Q: What does HSE06+D3(BJ) give for ordered InTe0.5S0.5 [P1]?
A: The mean atomic volume is 26.7 Å3/atom.

Q: What does PBEsol give for CuAgCdSiS2Te2 [C2]?
A: The mean atomic volume is 24.1 Å3/atom.

Q: What does HSE06 give for Al2AgCu5 [P4/mmm]?
A: The near-Fermi-level density of states (DOS, window half-width ≈ 0.2 eV) is 0.235 states/eV per atom.

Task: estimate the PBEsol+DMFT result for V2Se [P4/nmm].
Answer: long-time d-shell moment in the paramagnet (maximum over sites) 0.263 μB, largest equal-time local magnetic moment of any d shell 1.904 μB and mass enhancement m*/m 1.300

Task: estimate the r2SCAN result for thortveitite-type scandium pyrosilicate.
Answer: calculated smallest direct gap 5.130 eV

Q: What does r2SCAN give for ordered Hf0.75Ti0.25P [P3m1] (under an applied pressure of 5 GPa)?
A: The frequency of the lowest Γ-point optical mode (negative values denote imaginary frequencies) is 92.44 cm⁻¹.

Task: estimate the PBEsol result for TiRuCuSn [I-4m2].
Answer: B_0 177 GPa

Task: estimate the AM05 result for Ti2SnO6 [P-31m].
Answer: mean atomic volume 10.8 Å3/atom

Q: What does Stillinger-Weber (force field) give for ordered Cd0.75Zn0.25S0.75Te0.25 [P3m1] (-3% isotropic strain within the (0001) plane)?
A: The mean atomic volume is 24.4 Å3/atom.

Task: estimate the RS-DDH result for Ca3PtO4 [I4/mmm].
Answer: calculated smallest direct gap 4.438 eV

Q: What does HSE06 give for IrAgIn2 [Pmmm] (lattice parameters set to IrRhIn2 values)?
A: The calculated band gap is 0.00 eV.

Q: What does r2SCAN give for Y2C3N6 [C2/m] (remark: without LO-TO splitting)?
A: The highest phonon wavenumber at q = 0 (without LO–TO splitting) is 2105 cm⁻¹.

Task: estimate the HSE06 result for Sr2MnO4 [I4/mmm] (-1.2% isotropic strain within the (100) plane) (remark: not the ground state).
Answer: calculated band gap 1.24 eV

Task: estimate the HSE06 result for LaSc2NSe2 [P-3m1].
Answer: mean atomic volume 18.9 Å3/atom

Q: What does r2SCAN+rVV10 give for PbAt2 [P63mc] (uniaxial strain ∥ [11-20]: +2.4%)?
A: The unit cell dimension a is 4.610 Å, the lattice parameter c is 14.43 Å, the density is 7.726 g cm⁻³, the mean NN distance is 3.311 Å, the minimum first-shell distance around Pb is 3.311 Å and the maximum distance from Pb to its first-shell neighbors is 3.322 Å.

Q: What does LDA give for ordered Sn0.25Ge0.75Se [P3m1] (remark: doubtful: it includes the strain energy of another functional's geometry)?
A: The formation energy per atom is -0.14 eV/atom.